ScFe2Al4 (I4/mmm) by r2SCAN meta-GGA -> lattice constant a 6.441 Å, lattice parameter c 5.001 Å
tetragonal Sr₂Rh₄NiSb₃ (P4̄m2, tetragonal), neutral point defect V_Sr, 30-atom host supercell by r2SCAN meta-GGA -> average outward movement of the atoms coordinating the defect site -0.021 Å, maximum atomic displacement in the host lattice 0.114 Å